Computed values

DFT-LDA predicts that the (100) surface plane of tetragonal Tl2PtCl5Br (I4mm) (10.4 Å film) has a VBM depth below vacuum of 6.98 eV.
PBEsol+DMFT gives the (001) surface plane of monoclinic GdRuO4 (P21/c) (10.8 Å film) (remark: not the ground state) a largest local d moment surviving at long times in the paramagnet of 1.044 μ_B, a max. instantaneous d moment of 1.949 μ_B and a quasiparticle mass enhancement factor m*/m_b of 1.800.